DFT results

Within rev-vdW-DF2//r²SCAN+rVV10, the reaction Ru(EtCp)(dmpd) → Ru(EtCp)* + dmpd* (Ru(EtCp)(dmpd) = (2,4-dimethylpentadienyl)(ethylcyclopentadienyl)ruthenium) at a full inhibitor layer of bis(dimethylamino)dimethylsilane (bound by SiMe2(NMe2)2 → SiC4H12N* + C2H6N*; 1.1 per nm²), less one molecule per cell, on bare TiN(100) (1.78 nm² cell) (remark: not checked against measurements; from a constrained structure, not a true saddle) is found to have a transition-state energy (relative to the separated reactants) of 1.52 eV and a shift of the transition-state energy by the inhibitor (inhibited less uninhibited surface, each at its best site) of 1.14 eV.
Within HISS, Si<sub>i</sub> in β-Si<sub>3</sub>N<sub>4</sub> (net spin 0 μB at charge 0 and 1 μB at charge -1) (remark: the spin is unsure; a lower electronic state was found; one vibration describes it poorly; other motions may carry the capture; such barriers missed their lab check, and real ones can be far lower) is found to have a Marcus capture barrier (hole capture at charge -1) of 1.65 eV.
the gas-phase dissociation Mo(CO)3(PF3)⁻ → Mo(CO)3 + PF3⁻ was studied in ωB97M-V//ωB97X-D3(BJ) (remark: not checked against measurements), where its dissociation energy at 0 K equals 3.50 eV.
A Zr atom (bonded to 6 O at 1.97 to 2.25 Å; 2.4 Å from the defect's centre; 1.1 Å into the orthorhombic Hf0.5Zr0.5O2 from the interface) at an O vacancy (charge +2; 0.3 Å into the orthorhombic Hf0.5Zr0.5O2 from the interface) in a stack of orthorhombic-phase (100) Hf<sub>0.5</sub>Zr<sub>0.5</sub>O<sub>2</sub> on top of a-SiO<sub>2</sub> was studied in r²SCAN ΔSCF on HSE06 geometries (remark: atoms' shifts narrowly missed their lab check; one small model of the interface; the alloy is an ordered stand-in; includes a wider rearrangement of the stack; atoms move off their sites; the defect has rebonded away from its first site), where its core-level Zr 3d binding-energy shift (relative to the same atom without the defect) equals 0.32 eV.
Within r²SCAN with HSE06 band edges, As<sub>Hf</sub> in ZrHfO<sub>4</sub> [P2<sub>1</sub>] (an ordered alloy, in the growth that favours it most, with chemical potentials relative to the elements of -0.76 eV for As and -8.21 eV for Hf) (remark: not checked against measurements) is found to have a formation energy with Fermi level at valence band top (charge +1) of -1.08 eV, a formation energy with Fermi level at valence band top (charge 0) of 1.71 eV, a formation energy with Fermi level at valence band top (charge -1) of 3.83 eV and a formation energy with Fermi level in mid gap of 0.98 eV.
a cluster of 4 Ir atoms on a MoS<sub>2</sub> monolayer (lowest form found, unreacted with the surface) was studied in DFT-PBEsol (remark: the same calculation in r2SCAN+rVV10 missed its lab check; rests on an intact structure that is metastable against reacting with the surface), where its energy to detach one atom as an isolated adatom equals 2.18 eV and its energy to split into adsorbed clusters of 2 and 2 atoms equals 2.40 eV.
The reaction HfCp(OMe)3 → C8H13HfO3* + H* (by C-H scission; HfCp(OMe)3 = (cyclopentadienyl)trimethoxohafnium) on bare Co(0001) surface (0.84 nm² cell, gas at 10 Pa) was studied in transition-state theory on optB88-vdW//r²SCAN+rVV10 (remark: r2SCAN+rVV10 missed its lab check on sticking probabilities; assumes that the H is carried off; crowded by its periodic images), where its log10 of the net rate per site in s⁻¹, ignoring competing reactions (150 °C) equals 4.1, its log10 of the net rate per site in s⁻¹, ignoring competing reactions (250 °C) equals 4.1, its log10 of the net rate per site in s⁻¹, ignoring competing reactions (350 °C) equals 4.0 and its log10 of the net rate per site in s⁻¹, ignoring competing reactions (450 °C) equals 3.4.
the reaction of H<sub>3</sub>O⁺(aq) with the GaN model cluster Ga(OH)<sub>2</sub>(H<sub>2</sub>O)-NHGa(OH)<sub>2</sub>(H<sub>2</sub>O) that hydrolyzes the Ga–N bond (3 further explicit waters, etchant at 1 mol/L, hydrolysis) was studied in ωB97M-V/SMD//B3LYP-D4 (remark: this method missed its lab check; the change with temperature is unreliable; the metal has fewer neighbors than in many solids, so may react far more easily than its film; the metal may hold too few waters; ωB97M-V's barriers on metals are below measured ones; forms with a further bridge, which can be much lower, were left out), where its Gibbs energy barrier at 80 °C (largest rise from the reactants or any minimum reached first) equals 65.1 kJ/mol, its log10 of the Eyring rate per bond in s⁻¹ (80 °C, 1 mol/L of etchant) equals 3.2, its Gibbs energy barrier at 160 °C (largest rise from the reactants or any minimum reached first) equals 69.3 kJ/mol and its log10 of the Eyring rate per bond in s⁻¹ (160 °C, 1 mol/L of etchant) equals 4.6.
Within B3LYP-D4/C-PCM, the first intermediate in the aqueous cleavage of the Si-O bond of Si(OSiH3)(OH)2-OSiH3 (a cluster model of SiO2) by HF with H3O⁺ (3 further explicit waters, etchant at 1 mol/L, its parts already together, associative path; at this point: adduct) is found to have a Si-O distance (bond to the leaving group) of 1.646 Å, a Si-F distance (new bond) of 1.706 Å and an angle between the new bond and the bond to the leaving group of 94 degrees.
The reaction [C3H7O]* + MoCl5 → Cl* + [C3H7O]MoCl4 at a full inhibitor layer of isopropanol (bound by iPrOH + OH* → C3H7O* + H2O; 3.6 per nm²), less one molecule per cell, on a-Al<sub>2</sub>O<sub>3</sub> slab with 7.2 surface OH per nm² (1.11 nm² cell, gas at 10 Pa) was studied in transition-state theory on optB88-vdW//r²SCAN+rVV10 (remark: not checked against measurements; an unconfirmed saddle; one patch of a glass that a learned potential made; the slab has a lower form; with estimated vibrations), where its Arrhenius activation energy of the reaction from the adsorbed state (400 °C) equals 0.22 eV, its log10 of the rate constant of the reaction from the adsorbed state in s⁻¹ (400 °C) equals 11.6, its log10 of the reverse rate constant in s⁻¹ (400 °C) equals 8.2 and its log10 of the reaction probability per collision (400 °C) equals -0.4.
OsYB<sub>4</sub> [Pbam] (r2SCAN structure, axes c < a < b) was studied in LAK, where its ballistic conductance per area (across the (111) plane) equals 0.237 ×10¹⁵ S/m².
Within r²SCAN with HSE06 band edges, Pd<sub>Ti</sub> in rutile TiO<sub>2</sub> (remark: a further charge may be stable) is found to have a highest stable charge of 0.00 e.